{"compound": "Ni2AuCuSn4", "space_group": "P2/m", "method": "r2SCAN meta-GGA", "calculated bandgap energy [eV]": 0.00}
{"compound": "AgCuBr2", "space_group": "P3m1", "system": "+1.5% biaxial strain parallel to (0001), zero out-of-plane strain", "method": "GFN1-xTB (tight binding)", "energy difference ΔE with respect to the unstrained lattice [meV per atom]": 3.221, "average in-plane normal stress (+ tensile, − compressive) [GPa]": 1.206}
{"compound": "Mg2SnGeO6", "space_group": "R3", "method": "rigid-ion Morse (force field)", "Voigt–Reuss–Hill shear modulus [GPa]": 86.60, "E_Hill [GPa]": 222.9, "c11 [GPa]": 298.6, "c12 [GPa]": 122.8, "c13 [GPa]": 103.0, "c33 [GPa]": 317.0}
{"compound": "YScSi2O7", "space_group": "C2/c", "system": "C2 order with 33% unlike pairs", "method": "SevenNet-0 (machine-learned potential)", "V/N [Å³ per atom]": 12.7}
{"compound": "ordered GaAs0.5Sb0.5", "space_group": "R3m", "system": "+3% [0001] uniaxial strain", "method": "r2SCAN meta-GGA", "average lateral strain [%]": -0.506}
{"compound": "Pb2TiMnO6", "space_group": "P4/mmm", "system": "ε_biax = -1% in the (001) plane", "method": "DFT (PBE)", "near-Fermi-level density of states (DOS, window half-width ≈ 0.2 eV) [states/eV per atom]": 0.139, "spin polarisation near the Fermi level [%]": 92.65, "maximum atom-resolved spin moment [μB]": 2.702, "energy difference ΔE with respect to the unstrained lattice [meV per atom]": 2.391, "average in-plane normal stress (+ tensile, − compressive) [GPa]": -3.039}
{"compound": "Cd2ZnSe3", "space_group": "P3m1", "method": "DFT (PBE)", "unit-cell parameter a [angstrom]": 4.269, "lattice parameter c [angstrom]": 10.53, "calculated density [g cm⁻³]": 5.268, "mean nearest-neighbour (NN) spacing [angstrom]": 2.582}
{"compound": "MoSe2", "system": "sheet", "method": "DFT (PBEsol)", "E_vac − E_CBM [eV]": 3.77}
{"compound": "3R-MoSSe", "space_group": "R3m", "method": "PBE+D3(BJ)", "V/N [Å³ per atom]": 18.3}
{"compound": "HfNbS4", "system": "nanosheet, +2% in-plane biaxial strain", "method": "WC", "near-Fermi-level density of states (DOS, window half-width ≈ 0.2 eV) [states/eV per atom]": 0.482}
{"compound": "zinc-blende hafnium(III) nitride", "method": "DFT-LDA", "remark": "doubtful: it includes the strain energy of another functional's geometry", "energy difference ΔE with respect to the P63/mmc phase [meV per atom]": 350.6}
{"compound": "barium zirconium trisulfide", "space_group": "P6_3/mmc", "method": "PET-MAD-S 1.6 (machine-learned potential)", "V/N [Å³ per atom]": 25.8}